{"compound": "monoclinic Mg₃O₁₂Si₄", "space_group": "Cc, #9", "system": "(102) facet", "method": "r²SCAN+rVV10", "remark": "perhaps lowered by a distortion", "surface energy per unit area [J m⁻²]": 1.5}
{"compound": "kotulskite (PdTe)", "space_group": "P63/mmc", "system": "(20-21) surface", "method": "PBEsol", "surface energy per unit area [J m⁻²]": 0.6}
{"compound": "cubic MgZr₃", "space_group": "Pm3̄n, #223", "system": "(310) facet", "method": "r2SCAN", "surface energy per unit area [J m⁻²]": 1.6}
{"compound": "Li4BiFeTe2O12", "space_group": "P1", "system": "(01-2) surface", "method": "r2SCAN", "surface energy per unit area [J m⁻²]": 0.9}
{"compound": "monoclinic Co₄FeGa", "space_group": "C2/m, #12", "system": "(101) facet", "method": "r2SCAN", "surface energy per unit area [J m⁻²]": 2.2}
{"compound": "tetragonal AlCoGa₄", "space_group": "I4/mcm, #140", "system": "(100) facet, treated as non-magnetic", "method": "r2SCAN", "surface energy per unit area [J m⁻²]": 1.1}
{"compound": "Zr3SnO8", "space_group": "Fmm2", "system": "(110) surface", "method": "r²SCAN+rVV10", "surface energy per unit area [J m⁻²]": 2.0}
{"compound": "orthorhombic MgSr₃Zn₃", "space_group": "Cmcm, #63", "system": "(001) facet", "method": "r2SCAN", "surface energy per unit area [J m⁻²]": 0.5}
{"compound": "tetragonal Fe₂Ir", "space_group": "I4/mmm, #139", "system": "(103) facet", "method": "r2SCAN", "surface energy per unit area [J m⁻²]": 2.5}
{"compound": "Lu3Al", "space_group": "P63/mmc", "system": "(11-22) surface", "method": "r2SCAN", "surface energy per unit area [J m⁻²]": 1.3}
{"compound": "monoclinic Ag₃InZn", "space_group": "P2₁/m, #11", "system": "(101̄) facet", "method": "r2SCAN", "surface energy per unit area [J m⁻²]": 0.8}
{"compound": "rock-salt LaO", "space_group": "Fm-3m", "system": "(111) surface", "method": "r2SCAN", "surface energy per unit area [J m⁻²]": 1.1}
{"compound": "orthorhombic AlB₄Cr₃", "space_group": "Pmmm, #47", "system": "(103) facet", "method": "r2SCAN", "surface energy per unit area [J m⁻²]": 2.1}
{"compound": "tetragonal CuGe₂Hf₂", "space_group": "P4/mbm, #127", "system": "(100) facet", "method": "r2SCAN", "surface energy per unit area [J m⁻²]": 1.4}
{"compound": "α-O₃W", "space_group": "P4/nmm, #129", "system": "(111) facet", "method": "r2SCAN", "surface energy per unit area [J m⁻²]": 0.6}
{"compound": "monoclinic AlCa₆Cr₃O₂₄Si₆", "space_group": "C2/c, #15", "system": "(100) facet", "method": "r²SCAN+U", "remark": "may be polar", "surface energy per unit area [J m⁻²]": 1.7}
{"compound": "tetragonal Nb₈V", "space_group": "I4/mmm, #139", "system": "(101) facet", "method": "r2SCAN", "surface energy per unit area [J m⁻²]": 2.4}
{"compound": "tetragonal In₄MnNi₂", "space_group": "P4/mmm, #123", "system": "(100) facet", "method": "r2SCAN", "surface energy per unit area [J m⁻²]": 1.0}
{"compound": "trigonal Hf₂N₄Zr₃", "space_group": "P3̄m1, #164", "system": "(101̄2) facet", "method": "r2SCAN", "surface energy per unit area [J m⁻²]": 1.9}
{"compound": "rhombohedral TiW₇", "space_group": "R3̄m, #166", "system": "(101̄0) facet", "method": "r²SCAN+rVV10", "surface energy per unit area [J m⁻²]": 4.0}
{"compound": "Ni3Ti-type Pd₃Ti", "system": "(101̄1) facet", "method": "r2SCAN", "surface energy per unit area [J m⁻²]": 2.0}
{"compound": "orthorhombic ordered In₀.₂Al₀.₈Sb", "space_group": "Imm2, #44", "system": "(152) facet", "method": "r²SCAN+rVV10", "surface energy per unit area [J m⁻²]": 0.7}
{"compound": "Zr5Al3C", "space_group": "P63/mcm", "system": "(10-12) surface", "method": "r2SCAN", "surface energy per unit area [J m⁻²]": 1.9}
{"compound": "cubic ordered In₀.₇₅Ga₀.₂₅Sb", "space_group": "P4̄3m, #215", "system": "(211) facet", "method": "r²SCAN+rVV10", "surface energy per unit area [J m⁻²]": 0.5}
{"compound": "tetragonal GdPdSi₃", "space_group": "I4mm, #107", "system": "(100) facet", "method": "r²SCAN+rVV10", "surface energy per unit area [J m⁻²]": 1.2}
{"compound": "tetragonal ordered Hf₀.₅Zr₀.₅C", "space_group": "P4/mmm, #123", "system": "(110) facet", "method": "r2SCAN", "surface energy per unit area [J m⁻²]": 1.8}
{"compound": "Heusler Co₂SiTi", "system": "(331) facet", "method": "r2SCAN", "surface energy per unit area [J m⁻²]": 2.7}
{"compound": "monoclinic PbSe₈Si₂Y₂", "space_group": "Cc, #9", "system": "(111̄) facet", "method": "r²SCAN+rVV10", "surface energy per unit area [J m⁻²]": 0.4}
{"compound": "ordered inverse spinel O₄TiZn₂", "system": "(110) facet", "method": "r2SCAN", "surface energy per unit area [J m⁻²]": 1.1}
{"compound": "orthorhombic CdNa₂S₂", "space_group": "Ibam, #72", "system": "(211) facet", "method": "r²SCAN+rVV10", "surface energy per unit area [J m⁻²]": 0.5}
{"compound": "cubic HgZr₃", "space_group": "Pm3̄n, #223", "system": "(111) facet", "method": "r2SCAN", "surface energy per unit area [J m⁻²]": 1.8}
{"compound": "trigonal K₃O₈V₃", "space_group": "P3̄m1, #164", "system": "(011̄2) facet", "method": "r2SCAN", "surface energy per unit area [J m⁻²]": 0.5}